Computed values

[r²SCAN] Al3Sc2YN6 [Cm] (remark: doubtful: it includes the strain energy of another functional's geometry): formation energy from the elements = -1.58 eV atom⁻¹
[LDA] Al4Au3La2Ge [P-4m2] (remark: doubtful: it includes the strain energy of another functional's geometry): formation energy from the elements = -0.76 eV atom⁻¹
[GGA-PBEsol] rosiaite-type MnSb2O6: formation energy from the elements = -1.48 eV atom⁻¹
[MACE-MPA-0 (machine-learned potential)] Ba3CrN3 [Cmcm]: formation energy from the elements = -0.67 eV atom⁻¹
[BLYP] YMg4Se5 [I4/mmm] (remark: doubtful: it includes the strain energy of another functional's geometry): formation energy from the elements = -1.42 eV atom⁻¹
[GGA-PBEsol] MoCo5Si4 [P4/mmm]: formation energy from the elements = -0.47 eV atom⁻¹
[GGA-PBEsol] Mn3Sn2S3Se2 [R3m]: formation energy from the elements = -0.24 eV atom⁻¹
[LDA] MgPb2SSe2 [Cmc21] (remark: doubtful: it includes the strain energy of another functional's geometry): formation energy from the elements = -0.84 eV atom⁻¹
[r²SCAN] Cu2O [Imma]: formation energy from the elements = -0.39 eV atom⁻¹ [measured: Cu2O (cubic, Pn-3m): formation enthalpy -168.6 kJ/mol, or -0.5825 eV/atom]
[SCAN+rVV10] Al5Ru6Ta [Cmmm] (remark: doubtful: it includes the strain energy of another functional's geometry): formation energy from the elements = -0.87 eV atom⁻¹
[optB88-vdW] PtNbSTe3 [P3m1] (remark: doubtful: it includes the strain energy of another functional's geometry): formation energy from the elements = -0.44 eV atom⁻¹
[N12] BiAs7Se12 [Pm] (remark: doubtful: it includes the strain energy of another functional's geometry): formation energy from the elements = -0.11 eV atom⁻¹
[r²SCAN] Al6CuRu2 [C2/m], chemically ordered, C2/m: formation energy from the elements = -0.30 eV atom⁻¹
[SevenNet-0 (machine-learned potential)] Hf4GaO8 [F-43m]: formation energy from the elements = -2.89 eV atom⁻¹
[MACE-MPA-0 (machine-learned potential)] Ga3Ni2Mn [P4/mmm] (remark: not the ground state): formation energy from the elements = -0.30 eV atom⁻¹
[PET-OMAD-S (machine-learned potential)] K2TeI2Br2 [P42/mnm]: formation energy from the elements = -1.11 eV atom⁻¹
[PET-OMat-S+D3(BJ) (machine-learned potential)] Zn2Mg4S3Te3 [P3m1]: formation energy from the elements = -0.96 eV atom⁻¹
[r²SCAN] Zn2MgO3 [I-4m2]: formation energy from the elements = -2.07 eV atom⁻¹
[MACE-MPA-0 (machine-learned potential)] NiZr3Ge2Si2 [Pmm2]: formation energy from the elements = -0.49 eV atom⁻¹
[TPSS] Pb2Al4PtSc2 [I4/mmm] (remark: doubtful: it includes the strain energy of another functional's geometry): formation energy from the elements = -0.44 eV atom⁻¹
[HSE06] CoPtZrHf [F-43m]: formation energy from the elements = -0.78 eV atom⁻¹
[LDA] Zr5PbC3Ge3 [P3m1] (remark: doubtful: it includes the strain energy of another functional's geometry): formation energy from the elements = -0.01 eV atom⁻¹
[LDA] Ni2Co4TaTi [Pmm2] (remark: doubtful): formation energy from the elements = -0.38 eV atom⁻¹
[BEEF-vdW] NiSc2Mg [P4/mmm]: formation energy from the elements = -0.29 eV atom⁻¹